DFT results

Compound, Space group, Case, Method, Remark, Result
ZnSnAsP, "I2₁2₁2₁, no. 24", +2.4% uniaxial strain along [100], OFR2, -, calculated smallest direct gap 0.394 eV
GeTe2, P41212, -, PBEsol, -, formation energy 0.1 eV per atom
NbSn₂S₃Te₂Se, "Cm, no. 8", -, LDA, -, calculated band gap 0.0 eV
FePt₃Pd₁₂ intermetallic, "P4/mmm, no. 123", -, PBEsol+DMFT, -, largest lasting moment of a d shell in the paramagnet 3.111 μB; largest instantaneous moment of a d shell 3.216 μB
ZnCdHg₄S₂Se₄, "Cm, no. 8", +4.5% biaxial strain in the (100) plane, PBEsol, -, volume 27 Å³ per atom
WCo₂ intermetallic, "C2/m, no. 12", at 12 GPa, rMS-RPBEl, -, density of states within about 0.2 eV of the Fermi level 0.985 states/eV per atom
V2RhCo, P4/mmm, -, PET-OMat-S (machine-learned potential), without LO-TO splitting, highest zone-center phonon frequency 285 cm⁻¹
ordered SnS₁.₅Se₀.₅, "Fmm2, no. 42", at 12 GPa, optB86b-vdW, -, density of states within about 0.2 eV of the Fermi level 0.421 states/eV per atom
LuSbO₄, "P2/c, no. 13", -, mTASK, -, calculated smallest direct gap 3.937 eV
C₂H₁₈CdN₂O₁₂S₂, "P1̄, no. 2", "+1.6% biaxial strain in the (001) plane, other dimensions held", LDA, -, calculated smallest direct gap 4.772 eV
CdCuO2, I-42d, -, PBEsol+SOC, -, net magnetic moment 0.2 μB per atom
Sr2PtCoSi2, P-4m2, "+1.6% biaxial strain in the (001) plane, other dimensions held", MACE-MPA-0 (machine-learned potential), doubtful: it relaxed to a cell whose proportions differ from the given one's by over 8%, "energy relative to the unstrained cell 4.016 meV/atom; mean in-plane stress, positive in tension 1.635 GPa"
Ag₂CdSnSTe₃, "P1, no. 1", -, HSE06, -, volume 32 Å³ per atom
ordered Sb₂S₀.₅Se₂.₅, "C2/m, no. 12", -, TPSS, -, density of states within about 0.2 eV of the Fermi level 0.120 states/eV per atom
ordered Cs₀.₅Rb₀.₅O, "Aem2, no. 39", C2 order with 50% unlike pairs, DD-r2SCANH, -, calculated band gap 4.9 eV
Ba₄PbSeI₂, "P2/m, no. 10", -3% biaxial strain in the (001) plane, WC, -, volume 40 Å³ per atom
PbZn₅Se₄Te₂, "P3m1, no. 156", -, PET-OMat-S (machine-learned potential), without LO-TO splitting, highest zone-center phonon frequency 211 cm⁻¹
MoRu4Al3, P4/mmm, -, r2SCAN, -, volume 14 Å³ per atom
SrIn2CdCl6, R3, -, PET-OMAD-S (machine-learned potential), without LO-TO splitting, highest zone-center phonon frequency 256 cm⁻¹
tantalum selenide TaSe₂, "P6̄m2, no. 187", +3% biaxial strain in the (0001) plane, r2SCAN+rVV10, -, density of states within about 0.4 eV of the Fermi level 0.678 states/eV per atom
CaH2, Fm-3m, "+1% biaxial strain in the (001) plane, other dimensions held", LAK, -, "energy relative to the unstrained cell 1.320 meV/atom; mean in-plane stress, positive in tension 1.249 GPa"
Zr₂MnPt₉ intermetallic, "P4/mmm, no. 123", -, BEEF-vdW, -, density of states within about 0.4 eV of the Fermi level 0.570 states/eV per atom; spin polarisation near the Fermi level 13.94 %; largest spin moment on one atom 4.030 μB
C6H18B3Cl6N3Ge3, R3c, -, SevenNet-0+D3(BJ) (machine-learned potential), -, bulk modulus 13 GPa
CaH₂S₂, "P3̄m1, no. 164", -, HISS, -, calculated smallest direct gap 5.518 eV